Within WC, tetragonal intermetallic BaMgAu₂Sn [I4̄m2] is found to have a density of states within about 0.2 eV of the Fermi level of 0.526 states/eV per atom.
Within DFT (PBEsol), MgTiPtZn [F-43m] is found to have a density of states within about 0.2 eV of the Fermi level of 0.484 states/eV per atom, a mean Fermi velocity of 2.909 10⁵ m/s, a shear modulus (Hill average) of 53.02 GPa, a Young's modulus (Hill average) of 140.5 GPa, an elastic constant C11 of 164.9 GPa and an elastic constant C12 of 118.6 GPa.
orthorhombic hafnium tantalum titanium nitride (HfTaTi₂N₄) [Pmmm] was studied in HSE06 hybrid DFT, where its density of states within about 0.2 eV of the Fermi level equals 0.350 states/eV per atom.
Within r²SCAN+rVV10, tetragonal intermetallic Fe₄Sn₃ [I4/mmm] is found to have a density of states within about 0.2 eV of the Fermi level of 0.527 states/eV per atom, a spin polarisation near the Fermi level of -38.95 % and a largest spin moment on one atom of 2.785 μB.
Within HSE06 hybrid DFT, tetragonal intermetallic Mg₆AlIn [P4/mmm] is found to have a density of states within about 0.2 eV of the Fermi level of 0.358 states/eV per atom.
hexagonal intermetallic PtAg₅ [P6̄2m] was studied in DFT (PBEsol), where its density of states within about 0.2 eV of the Fermi level equals 0.320 states/eV per atom, its shear modulus (Hill average) equals 40.71 GPa, its Young's modulus (Hill average) equals 111.3 GPa, its elastic constant C11 equals 198.6 GPa, its elastic constant C12 equals 120.6 GPa and its elastic constant C13 equals 97.61 GPa.
Rb3AgTe [P63/m] was studied in r2SCAN meta-GGA (remark: doubtful), where its density of states within about 0.2 eV of the Fermi level equals 0.415 states/eV per atom.
Within DFT (PBEsol), tetragonal intermetallic Mg₂HfPt₃ [P4/mmm] is found to have a density of states within about 0.2 eV of the Fermi level of 0.370 states/eV per atom, a Drude plasma energy (mean over directions) of 5.592 eV, a Drude plasma energy (in the basal plane) of 6.448 eV, a Drude plasma energy (along c) of 3.266 eV, a resistivity times mean free path, ρλ (mean over directions) of 12.48 10⁻¹⁶ Ω m² and a resistivity times mean free path, ρλ (in the basal plane) of 9.413 10⁻¹⁶ Ω m².
NbVPt2 [P4/mmm] was studied in MS-B86bl, where its density of states within about 0.2 eV of the Fermi level equals 0.583 states/eV per atom and its mean Fermi velocity equals 5.260 10⁵ m/s.
Within BLYP, cubic intermetallic YPt₅ [F4̄3m] is found to have a density of states within about 0.2 eV of the Fermi level of 0.978 states/eV per atom.
Within HISS, Sc2ZrMg [Pmm2] is found to have a density of states within about 0.2 eV of the Fermi level of 0.808 states/eV per atom and a mean Fermi velocity of 2.676 10⁵ m/s.
Within DFT-LDA, Mg2TaCu [I4/mmm] is found to have a density of states within about 0.2 eV of the Fermi level of 0.579 states/eV per atom.